First-principles data

With r²SCAN+rVV10, we obtain for Pb4SSe3 (space group Pmm2, no. 25) a formation energy from the elements of -0.70 eV atom⁻¹.
With DFT-LDA, we obtain for NbPtS2Se2 (space group C2/m, no. 12) a calculated band gap of 0.00 eV.
With r2SCAN meta-GGA, we obtain for Na5H7Se4O18 (space group P-1, no. 2) (+2.4% biaxial strain in the (010) plane) a longest Na bond length in the first coordination shell of 2.919 Å and a strain component in the direction normal to (010) of -1.657 %.
With r2SCAN meta-GGA, we obtain for titanium orthosilicate (TiSiO4) (space group I-4, no. 82) (remark: doubtful) a CBM effective mass of 4.15 m_e.